First-principles data

Ir diffusion by exchange with a vacancy in TiAlN<sub>2</sub> (I4<sub>1</sub>/amd, tetragonal) (ordered alloy, substitutional on the N site, paired with a N vacancy) was studied in PBEsol on r2SCAN geometries (remark: not checked against measurements; activation energies built on it missed their lab check), where its barrier to long-range 3D migration equals 3.54 eV and its E<sub>saddle</sub>,max (solute hops) − E<sub>min</sub> (solute–vacancy pair) equals 1.08 eV.
monatomic hydrogen adsorbed on the (111) facet of Al<sub>3</sub>Sc terminated by both Al and Sc after uptake of 5.2 iodine adatoms per square nanometer (1.16 nm² surface supercell) was studied in r2SCAN+rVV10//rev-vdW-DF2 (remark: the same calculation in rev-vdW-DF2 missed its lab check on clean surfaces), where its formation energy referenced to gas-phase H<sub>2</sub> equals -0.40 eV and its change in adsorption energy relative to the clean surface (positive = weaker binding) equals 0.10 eV.
An Ir<sub>Ge</sub> center in rutile germanium dioxide (charge 0, spin 1/2, about D2h symmetry, nucleus: O with 3 Ge at 1.86 to 1.92 Å, 3.47 Å from the atom with the most spin, mean of 4 alike) was studied in DD-PBE0 on HSE06 geometries, where its isotropic part of the ¹⁷O hyperfine tensor equals 0.91 MHz, its ¹⁷O anisotropic HFCC A<sub>aniso</sub> (A∥ = A<sub>iso</sub> + 2A_aniso) equals 0.25 MHz, its ¹⁷O quadrupolar coupling constant C<sub>Q</sub> equals 7.98 MHz and its net spin within the atom's Voronoi cell equals 0.001 electrons.
Within r2SCAN+rVV10, As substituting for Si at the coincidence interface of B20 CoSi(001) with two sheets of graphene (ground-state site, one solute per 0.77 nm², 4:15 surface-cell ratio, relative rotation 15°, graphene under 0.8% and -3% strain) (remark: an idealized interface, with no sites tried inside the graphene; r2SCAN probably overstates its magnetism; may not be fully relaxed; the host has moments that may be an artifact; the interface was relaxed in a higher electronic state) is found to have a d<sub>min</sub>(As-Co) at the As solute of 2.36 Å, a d<sub>min</sub>(As-Si) at the As solute of 2.75 Å, a d<sub>min</sub>(As-C) at the As solute of 3.21 Å, an As solute charge from Bader analysis of -0.26 e and a volume of the Voronoi polyhedron around the As solute of 15.9 Å3.
The reaction H* + H* → H2(g) (recombinative desorption) at two neighbouring top atoms (Al-H and Al-H) on hydrogen-covered AlN(0001) (3/4-monolayer H on the top-layer atoms, 1.00 nm² in-plane cell) was studied in rev-vdW-DF2//r2SCAN+rVV10 (remark: not checked against measurements), where its reaction energy to the separated products equals 2.44 eV, its reaction energy to the adsorbed products, before desorption equals 2.19 eV and its energy required to desorb the gaseous product equals 0.26 eV.
Within PBE0-D3(BJ)//ωB97X-D3(BJ), the gas-phase insertion Ni(tmeda)Cl2 + SiCl2 → Ni(SiCl3)(tmeda)Cl (tmeda: tetramethylethylenediamine) (remark: the same calculation in ωB97M-V missed its lab check on transition metals' reaction enthalpies; a ground state's spin is unsure) is found to have a reaction enthalpy ΔH<sub>r</sub> (298 K) of -155.6 kJ/mol.
Within r2SCAN meta-GGA, the Mg<sub>Sc</sub>–Vac<sub>Sc</sub> center in cubic scandium oxide (most stable configuration on the diffusion path) (remark: the pair may not be bound; a rival form or path lies close; not checked against measurements) is found to have a lowest principal elastic dipole moment at charge -4 and E<sub>F</sub> = E<sub>v</sub> (positive sign: defect expands the lattice) of 9.4 eV, a middle eigenvalue of the elastic dipole tensor, charge state -4, E<sub>F</sub> at the valence band maximum (positive for lattice expansion) of 10.6 eV and a highest elastic dipole principal value for the defect with charge -4, Fermi level at the top of the valence band (expansion positive) of 17.9 eV.
Within PBEsol on r2SCAN geometries, one impact of a neutral 5 eV F atom on a-SiO<sub>2</sub> with 1.4 free OH/nm² (incident along the normal, aimed at a point 0.1 Å from the highest Si atom, on a line that passes 1.28 Å from O at the top and 1.96 Å from H 0.1 Å above the top, slab at 0 K, at the moment of the greatest force on the projectile) (remark: not checked against measurements; one trajectory, not a mean; a learned potential made the glass) is found to have a potential energy relative to the slab at rest and the projectile at infinity of 1.46 eV.
Within r2SCAN+rVV10, initially bare Ir(100), after adsorbing 6.8 I per nm² (1.18 nm² cell) (remark: this method missed its lab check on level shifts) is found to have a work function of 4.60 eV and a change in work function from the unmodified surface of -1.13 eV.
Within r2SCAN+rVV10, a surface Zr atom (bonded to 6 O, and to S of the adsorbate; 1.6 Å below the adsorbate-free surface's top heavy atom) beside intact adsorbed HexSH on OH-terminated m-ZrO<sub>2</sub>(-111) (4.5 bridging OH nm⁻²) (surface concentration Γ = 0.75 nm⁻²) (remark: at best metastable, as a reacted form is lower) is found to have a distance from Zr to its nearest bonded O neighbour of 2.03 Å, a maximum bond distance r<sub>max</sub>(Zr–O) of 2.32 Å and a length of the Zr-S bond to the adsorbed species of 2.91 Å.
A C atom (bonded to 2 F and C, and to O of the surface) of intact adsorbed hexafluorobutadiene on clean MgO(100) slab (surface concentration Γ = 0.71 nm⁻²) was studied in r2SCAN ΔSCF on r2SCAN+rVV10 geometries (remark: not checked against measurements; at best metastable, as a reacted form is lower), where its initial-state C 1s CLS vs. C with 2 F and one C as nearest neighbors in C<sub>4</sub>F<sub>6</sub> vapor equals -0.03 eV.
CH2NH2 adsorbed on Al/Cu-terminated θ-CuAl2(101) was studied in rev-vdW-DF2, where its shortest C–Al bond length between adsorbate and surface equals 2.04 Å, its shortest N–Al bond length between adsorbate and surface equals 2.09 Å, its intra-adsorbate C–H bond length equals 1.10 Å, its intra-adsorbate C–N bond length equals 1.50 Å and its intra-adsorbate N–H bond length equals 1.03 Å.
Within PBE0-D3(BJ)//ωB97X-D3(BJ), the gas-phase ion-pair formation e⁻ + NbCl5(NMe3) → NbCl4(NMe3)⁺ + Cl⁻ + e⁻ (remark: not checked against measurements) is found to have a thermodynamic threshold energy at 0 K of 6.34 eV.
As on F's site in rhombohedral YOF (R-3m) was studied in r2SCAN meta-GGA, where its minimum As–O interatomic distance in charge state +6 equals 1.84 Å, its As displacement from the ideal lattice site, charge state +6 equals 2.04 Å, its As displacement from the ideal lattice site, charge state +4 equals 2.19 Å and its As displacement from the ideal lattice site, charge state +2 equals 2.09 Å.
A N<sub>O</sub> center in zincite (zinc oxide) (uncharged, spin moment 1 μ<sub>B</sub> per defect, 1e20 defects per cm³, 300 K, single-mode relaxation time approximation) was studied in r2SCAN + T-matrix and Boltzmann transport (remark: this method missed its lab check; leaves out scattering by the defect's spin or reorientation; the change in the bonds probably reaches beyond the atoms calculated), where its phonon frequency at 50% thermal conductivity accumulation equals 2.2 THz and its phonon mean free path at 50% cumulative thermal conductivity equals 96 nm.
V_O defect in amorphous SnO<sub>2</sub> was studied in HSE06 hybrid DFT (remark: a learned potential made the glass; probably too shallow; leaves out levels buried in the valence band; some of its traps are shallow in r2SCAN, and may ionise in a larger cell), where its σ of the occupied KS defect level over sites, charge 0 equals 0.39 eV.
a wurtzite-phase AlN(0001) layer between two silver (001) contacts held at the same potential (single-domain film of 8 cation layers, abrupt interfaces, fcc-Ag coherently strained to the film) was studied in LDA on r2SCAN+rVV10 geometries (remark: the same calculation in r2SCAN+rVV10 missed its lab check; the electrode is strained by up to 7.0%; an electrode reconstructed; includes any change in the interface's bonding), where its change in electron Schottky barrier height on polarization reversal (P away from minus toward the electrode) equals 1.38 eV.
Within harmonic transition-state theory on optB88-vdW//rev-vdW-DF2, BH<sub>3</sub>* → BH<sub>2</sub>* + H* on Ru(0001) with 3.1 Me-amd per nm² (1.59 nm² cell, Me-amd: N,N'-dimethylacetamidinate) (remark: the same calculation in rev-vdW-DF2 missed its lab check on clean surfaces' barriers) is found to have a decadic logarithm of the forward rate coefficient in s⁻¹ at 200 °C of 11.8, a decadic logarithm of the forward rate coefficient in s⁻¹ at 300 °C of 12.1, a decadic logarithm of the forward rate coefficient in s⁻¹ at 400 °C of 12.3 and a log10 k<sub>b</sub> (s⁻¹ per site, unit coverages) at 300 °C of 11.4.
P substituting for Ni at the coincidence interface of Si-terminated NiSi2(111) with Ta-terminated WC-type TaN(0001) (most stable site, one solute atom per 0.88 nm², matched at 7:12 surface cells, rotated by 10.9°, TaN strained by -1% and -1%) was studied in r2SCAN meta-GGA (remark: an idealized interface, with no sites tried inside the TaN), where its d<sub>min</sub>(P-Si) at the P solute equals 2.26 Å, its d<sub>min</sub>(P-Ta) at the P solute equals 2.45 Å, its d<sub>min</sub>(P-Ni) at the P solute equals 3.09 Å, its P solute charge from Bader analysis equals -1.34 e and its volume of the Voronoi polyhedron around the P solute equals 14.9 Å3.
Within r2SCAN meta-GGA, a Zn atom (bonded to 4 O; 3.70 Å from the defect) at interstitial H (charge -1; as H on metal; nearest metals Zn at 1.7 Å, In at 1.9 Å, In at 2.7 Å, In at 3.1 Å and In at 3.2 Å) in non-crystalline In-Zn oxide of metal composition In:Zn = 2:1 (remark: not checked against measurements; a learned potential made the glass; usually not the lowest form at this charge; without the cell's charged background, about 0.2 eV higher per unit of positive charge; with the core hole its sign may differ) is found to have an initial-state Zn 1s core-level shift (CLS) from the mean Zn binding energy in the defect-free film of -0.10 eV and an initial-state contribution to the Zn 1s binding energy shift, referenced to the same atom with no defect present of 0.09 eV.
the gas-phase dissociation Sb(OH)(OiPr)2 → Sb(OH)(OiPr) + OiPr was studied in ωB97M-V//ωB97X-D3(BJ) (remark: not checked against measurements), where its bond dissociation energy at 0 K equals 3.36 eV.
Within r2SCAN meta-GGA, polar o-Hf<sub>0.75</sub>Zr<sub>0.25</sub>O<sub>2</sub> with 6.25% of the cations replaced by Si (zero external stress, random alloy modelled by one Hf<sub>23</sub>Zr<sub>7</sub>Si<sub>2</sub>O<sub>64</sub> SQS) (remark: not checked against measurements) is found to have an average ion-clamped dielectric constant ε<sub>∞</sub> of 4.68.
Within PW6B95-D3(BJ)//ωB97X-D3(BJ), gaseous CoHCl2I (remark: spin-contaminated; a species has a lower, rearranged form) is found to have an energy of the quartet relative to the doublet of 6.2 kJ/mol.
the gas-phase reaction CoCp2 + Si(NH2)4 → Co(NH2)Cp + Si(NH2)3(cyclo[CHCHCHCHCH]) (second reactant: a molecular model of an amino group; surface modeled: silicon nitride) was studied in transition-state theory with Eckart tunneling on ωB97M-V//ωB97X-D3(BJ) (remark: not checked against measurements; another of the model's groups binds in the highest saddle, which may lie too low; needs a change of spin, so may be far slower; a path in another spin may be far faster), where its common logarithm of the reaction probability per collision, high-pressure limit, 100 °C, quartet path equals -22.3, its common logarithm of the reaction probability per collision, high-pressure limit, 200 °C, quartet path equals -18.8, its common logarithm of the reaction probability per collision, high-pressure limit, 300 °C, quartet path equals -16.5 and its common logarithm of the reaction probability per collision, high-pressure limit, 400 °C, quartet path equals -15.0.
The reaction 1/2 Br2(g) → Br(surface) on (111) surface of CoSi<sub>2</sub>, terminated by a Si-Co-Si trilayer and initially bare, after adsorbing 0.9 Br per square nanometre (surface unit cell of 1.10 nm²) was studied in RPBE//r2SCAN+rVV10 (remark: not checked against measurements), where its integral reaction energy at this coverage, averaged from zero coverage equals -1.23 eV.
A Si atom (bonded to C and 3 Cl, and to O of the surface) of intact adsorbed Si(nPr)Cl3 on (001)-oriented anatase TiO<sub>2</sub> after surface hydroxylation (4.7 × 10¹⁴ terminal OH groups/cm²) (surface concentration Γ = 0.78 nm⁻²) was studied in PBEsol ΔSCF on r2SCAN+rVV10 geometries (remark: its lab check passed, but had no case like this; the real surface's full reconstruction is left out), where its Si 2p3/2 core ionization energy (relative to the vacuum level of the surface with no adsorbate, calibrated using one experimental peak) equals 107.64 eV.
Within RPBE-D3//r2SCAN+rVV10, Zr(NEtMe)4 adsorbed on bare hexagonal La2O3(0001) (coverage 0.83 per nm², intact) (remark: not checked against measurements) is found to have an adsorbate binding energy E<sub>b</sub> (more negative = stronger binding) of -2.16 eV.
the transition state of the gas-phase protolysis SiHCl3 + HBr → SiBrCl3 + H2 (singlet path) was studied in ωB97X-D3(BJ), where its forming H–H bond length equals 0.93 Å and its forming H···H Mayer bond order equals 0.42.
an individual Ti adatom on W(110) at +3% (tensile) in-plane biaxial strain was studied in RPBE (remark: the same calculation in r2SCAN+rVV10 missed its lab check on metal adatoms), where its ΔE<sub>ads</sub> from the free atom (negative = exothermic) equals -5.067 eV.
Within r2SCAN+rVV10, the etch step (*Ge)2(*SiH)Ge• + CH2F2(g) → (*Ge)2(*SiH)GeF + CH2F(g) (the dangling bond taking F from CH2F2) on Si0.5Ge0.5(100)-(2×1), with one H on each dimer atom (1.22 nm² cell) (remark: this method missed its lab check on barriers; one random arrangement of the alloy; semilocal DFT tends to lower or remove radicals' barriers) is found to have an E<sub>a</sub> (from the adsorbed state) of 1.22 eV, a ΔE‡ measured from the separated reactants of 1.00 eV, a ΔE‡_rev (adsorbed products → TS) of 0.97 eV and a largest forward energy span between any two states of the reaction profile, including desorption of 1.22 eV.
Within r2SCAN+rVV10, wz-GaN:Zn,Zr with 8.33% Zn and 8.33% Zr as percentages of all cation sites (0% biaxially strained (0001) film, disorder represented by a single Ga<sub>40</sub>Zn<sub>4</sub>Zr<sub>4</sub>N<sub>48</sub> SQS, concerted polarization flip through the flat-layered hexagonal structure) (remark: this method missed its lab check; real films switch at far lower fields) is found to have a forward intrinsic coercive field (maximum-slope estimate from the switching path) of 36.9 MV/cm and a theoretical intrinsic coercivity from the steepest slope of the polarization-reversal path, backward of 36.7 MV/cm.
one H atom adsorbed on bare NiSi(010) (Pnma, b < a and b < c) was studied in rev-vdW-DF2 (remark: the same calculation in r2SCAN+rVV10 missed its lab check on barriers; probably depends on the cell's size; the thin slab distorts; the surface is metastable, as it has a lower form), where its adatom migration barrier for hopping in the most favourable direction equals 0.650 eV and its ΔE<sub>hop</sub>, second easiest direction equals 0.673 eV.